DFT results

Formula  Symmetry  Functional  Computed E_gap [eV]
NaLi2BP2O8  P-1  HSE06  8.0